Calculated properties

r²SCAN gives ScMg4Hf (space group P4/mmm) a states at Fermi level with spin-orbit coupling of 0.56 per eV per atom and a cohesive energy with spin-orbit coupling of 2.79 eV/atom.

r²SCAN+rVV10 gives Au4GeBi5 (space group C2/m) a states at Fermi level with spin-orbit coupling of 0.46 per eV per atom.